- Ba5 S6 Sn1 (#12), -3% biaxial strain in the (100) plane: r²SCAN average in-plane stress (tensile positive) -2.245 GPa
- Ba1 La1 Mn2 S5 (#123), +0.75% biaxial strain in the (001) plane: PBEsol average in-plane stress (tensile positive) 1.196 GPa
- wurtzite-stannite Cu₂HgGeS₄ (#31), +2.25% biaxial strain in the (010) plane, other dimensions held: r²SCAN average in-plane stress (tensile positive) 3.612 GPa
- ordered Sr₀.₅Ca₀.₅Pt₂Sb₂ (#99), +1.5% biaxial strain in the (001) plane: OFR2 average in-plane stress (tensile positive) 1.208 GPa
- Co1 Mn1 Rh1 Si1 (#216), -2% biaxial strain in the (001) plane: r²SCAN average in-plane stress (tensile positive) -5.954 GPa
- ordered In₀.₆₂₅Ga₀.₃₇₅Te (#6), +1.5% biaxial strain in the (001) plane, other dimensions held: LDA average in-plane stress (tensile positive) 1.494 GPa
- Zn2GaAl (C2/m), +2.4% biaxial strain in the (001) plane: HSE06 average in-plane stress (tensile positive) 2.111 GPa
- full-Heusler MnCo₂Ge, +1.5% biaxial strain in the (001) plane: r²SCAN average in-plane stress (tensile positive) 4.151 GPa
- Co1 Sn4 (#125), +1% biaxial strain in the (001) plane, other dimensions held: PBEsol average in-plane stress (tensile positive) 1.896 GPa
- Ir1 Mn1 Rh1 V1 (#47), +4.5% biaxial strain in the (001) plane, other dimensions held: r²SCAN (remark: doubtful) average in-plane stress (tensile positive) 16.34 GPa
- cobalt phosphoselenide (#14), +2.4% biaxial strain in the (100) plane, other dimensions held: PBEsol average in-plane stress (tensile positive) 8.603 GPa
- Al1 Fe1 Os1 Ti1 (#216), +1.2% biaxial strain in the (001) plane: r²SCAN average in-plane stress (tensile positive) 3.559 GPa
- In4PbGe3Te4 (Pm), +2.25% biaxial strain in the (001) plane: rVV10 average in-plane stress (tensile positive) 1.402 GPa
- ordered In₀.₈Ga₀.₂As₀.₂Sb₀.₈ (#44), +1.6% biaxial strain in the (001) plane, other dimensions held: PBEsol average in-plane stress (tensile positive) 1.512 GPa
- Ga1 Ni1 Pt1 Rh1 (#216), +1.5% biaxial strain in the (110) plane: r²SCAN average in-plane stress (tensile positive) 3.857 GPa
- Bi2 O6 Te1 (#64), -2% biaxial strain in the (100) plane: r²SCAN average in-plane stress (tensile positive) -5.095 GPa